Computed values

Within r2SCAN, GaN (gallium nitride) (No. 216) (under [100] uniaxial tensile stress) is found to have a smallest Christoffel matrix eigenvalue ρv² over all directions at 25% tensile strain of 7.1 GPa and a smallest Christoffel matrix eigenvalue ρv² over all directions at 32.5% tensile strain of 1.2 GPa.